KLaSe2 (space group R-3m, No. 166), at the lattice parameters of KSmSe2 by PET-OMat-S (machine-learned potential) -> lowest optical phonon frequency at Γ (imaginary shown as negative) 96.75 cm-1
Ti2Sn3S7Se3 (space group P3m1, No. 156) by MACE-MPA-0+D3(BJ) (machine-learned potential) -> lowest optical phonon frequency at Γ (imaginary shown as negative) 15.79 cm-1
Hf5Cr (space group P4/mmm, No. 123) by PET-OMat-S (machine-learned potential) -> lowest optical phonon frequency at Γ (imaginary shown as negative) 48.93 cm-1
Hg2SSe (space group Pmc21) by r2SCAN -> lowest optical phonon frequency at Γ (imaginary shown as negative) 16.10 cm-1
InMgF3 (space group Pm-3m) by LDA -> lowest optical phonon frequency at Γ (imaginary shown as negative) 62.08 cm-1
ZrPd2Al (space group Fm-3m, No. 225), at the lattice parameters of ZrPd2In by HSE12 -> lowest optical phonon frequency at Γ (imaginary shown as negative) -35.04 cm-1
ordered Hf0.5Zr0.5Mo2 (space group F-43m, No. 216), at the lattice parameters of HfZrCo4 by HSE06 -> lowest optical phonon frequency at Γ (imaginary shown as negative) 181.4 cm-1
ZrO (space group P4/nmm) by PET-OMat-S (machine-learned potential) -> lowest optical phonon frequency at Γ (imaginary shown as negative) 161.9 cm-1
Y3PdAg2 (space group P4/mmm, No. 123), at 1 GPa by PBEsol -> lowest optical phonon frequency at Γ (imaginary shown as negative) 61.11 cm-1
NbSiP (space group P4/nmm, No. 129), +1.5% shear deformation between [001] and [110] by PET-OMAD-S (machine-learned potential) -> lowest optical phonon frequency at Γ (imaginary shown as negative) 142.2 cm-1
MgSnS2 (space group P6_3mc, No. 186) by rVV10 -> lowest optical phonon frequency at Γ (imaginary shown as negative) 23.85 cm-1
ZrNi2Si2 (space group I4/mmm, No. 139), at the lattice parameters of TaNi2Si2 by PBEsol -> lowest optical phonon frequency at Γ (imaginary shown as negative) 191.8 cm-1
ordered MgIn1.5Al0.5O4 (space group R-3m, No. 166) by r2SCAN -> lowest optical phonon frequency at Γ (imaginary shown as negative) 88.96 cm-1, mean κ_lat (T = 300 K) 16.76 W/mK, basal-plane (⊥ c) lattice thermal conductivity at T = 300 K 16.78 W/mK, κ_ph ∥ c at 300 K 16.70 W/mK, lattice thermal conductivity (κ_xx + κ_yy + κ_zz)/3 at 300 K with one isotope per element 16.82 W/mK
PoO2 (space group Fm-3m, No. 225) by PBEsol -> lowest optical phonon frequency at Γ (imaginary shown as negative) 133.6 cm-1
NiZrO3 (space group R-3), +1% biaxial strain in the (10-10) plane by r2SCAN -> lowest optical phonon frequency at Γ (imaginary shown as negative) 165.6 cm-1
MgHgZnSe3 (space group P3m1, No. 156), under biaxial strain of -1% in the (11-20) plane by PBEsol -> lowest optical phonon frequency at Γ (imaginary shown as negative) 25.80 cm-1
Ge3Si11 (space group R3m, No. 160) by HSE06 -> lowest optical phonon frequency at Γ (imaginary shown as negative) 56.16 cm-1
Li3Ga (space group Fm-3m, No. 225), at 3 GPa by PET-OMAD-S (machine-learned potential) -> lowest optical phonon frequency at Γ (imaginary shown as negative) 238.3 cm-1
SrNiCuGa (space group R3m, No. 160) by MACE-MPA-0 (machine-learned potential) -> lowest optical phonon frequency at Γ (imaginary shown as negative) 61.04 cm-1
WRu3Al2 (space group P4/mmm, No. 123) by PBEsol -> lowest optical phonon frequency at Γ (imaginary shown as negative) 108.7 cm-1
NiAgIn4 (space group P4/mmm, No. 123) by HSE06 -> lowest optical phonon frequency at Γ (imaginary shown as negative) 69.51 cm-1
La2GaCoO6 (space group R-3), on the lattice of La2InGaO6 by PBEsol -> lowest optical phonon frequency at Γ (imaginary shown as negative) -49.56 cm-1
rhombohedral BN, under biaxial strain of +2% in the (0001) plane by LDA -> lowest optical phonon frequency at Γ (imaginary shown as negative) 734.3 cm-1
ScAgSSe (space group R3m, No. 160) by PBEsol -> lowest optical phonon frequency at Γ (imaginary shown as negative) 62.43 cm-1
SrSnS3 (space group R-3c), on the lattice of BaSnS3 by r2SCAN -> lowest optical phonon frequency at Γ (imaginary shown as negative) -79.77 cm-1
CaPd2AsP3 (space group Imm2), +2.4% biaxial strain in the (001) plane, other dimensions held by BEEF-vdW -> lowest optical phonon frequency at Γ (imaginary shown as negative) 18.29 cm-1
WTiS2Se2 (space group P-6m2), on the lattice of WNbS2Se2 by GFN1-xTB (tight binding) -> lowest optical phonon frequency at Γ (imaginary shown as negative) 17.79 cm-1
Ba2SrPbS4 (space group P2/m) by PBEsol -> lowest optical phonon frequency at Γ (imaginary shown as negative) 41.25 cm-1, ⟨ε_∞⟩ 6.188, directionally averaged long-wavelength refractive index 2.487
HfSi2GeO8 (space group Cmmm, No. 65) by PET-OMAD-S (machine-learned potential) -> lowest optical phonon frequency at Γ (imaginary shown as negative) 72.67 cm-1, mean κ_lat (T = 300 K) 11.97 W/mK, lattice thermal conductivity (κ_xx + κ_yy + κ_zz)/3 at 300 K with one isotope per element 12.12 W/mK
Cd4SSe2Te (space group P-4m2), at 2 GPa by PBEsol -> lowest optical phonon frequency at Γ (imaginary shown as negative) 26.57 cm-1
Ta2V3Mn (space group R-3m, No. 166), at the lattice parameters of Zr2V3Mn by PBEsol -> lowest optical phonon frequency at Γ (imaginary shown as negative) 131.8 cm-1
TlCu3O2 (space group P2, No. 3), at 10 GPa by PBEsol -> lowest optical phonon frequency at Γ (imaginary shown as negative) -27.23 cm-1